DFT results

With r²SCAN, we obtain for W4Mo [Fmmm] (+0.8% uniaxial strain along [010]) a DOS near EF (about ±0.2 eV) of 0.440 states/eV per atom, a strain energy of 1.168 meV per atom and a uniaxial stress σ (positive in tension) of 3.081 GPa. Calculations on CdY₄Se₇ [Cm] with DFT-LDA yield a cell volume per atom of 24.1 Å^3/atom.